DFT results

- tetragonal Sr3Sc2O5S (P4/mmm), +1.5% biaxial strain in the (001) plane: DFT-r2SCAN average ε∞ 4.203, n∞ (orientational average) 2.050, Δn (ne − no) -0.008
- Y2PdRh (P4/mmm): BEEF-vdW DOS within ~0.2 eV of EF 0.647 states/eV per atom, Fermi velocity averaged over the Fermi surface 5.037 10⁵ m/s, direction-averaged ωp 5.270 eV, c-axis Drude plasma frequency 5.531 eV, direction-averaged ρλ 11.16 10⁻¹⁶ Ω m², product of resistivity and electron mean free path in the ab plane 11.29 10⁻¹⁶ Ω m²
- tetragonal AgZr6Al (P4/mmm): PET-OMat-S (machine-learned potential) elastic stiffness coefficient c44 47.95 GPa, νH 0.307, longitudinal acoustic velocity (polycrystalline average) 4.641 km s⁻¹, transverse wave speed cT in a polycrystalline solid 2.448 km s⁻¹, Debye temperature (elastic) 294.3 K
- triclinic Fe4AsP3Te4 (P1): DFT-HSE06 theoretical VBM–CBM gap 1.83 eV
- monoclinic Mg4AsPN6 (Cm): HSE06+BSE n at 589 nm including e–h interaction 2.201
- tetragonal CdHgS2 (I-42d), +1.5% biaxial strain in the (100) plane: DFT-HSE06 lattice parameter c 12.00 Å, ρ_calc 6.040 g/cm3, mean nearest-neighbor separation 2.560 Å, min. S–1NN distance 2.556 Å, distance from S to its farthest first-shell neighbor 2.572 Å, out-of-plane strain ε⊥ for the (100) orientation -2.198 %
- Zn4SSeTe2 (Cm), +1.5% uniaxial strain along [010]: DFT-HSE06 theoretical VBM–CBM gap 1.30 eV
- Y6PdPtAg4 (I4/mmm): BEEF-vdW formation enthalpy -0.56 eV per atom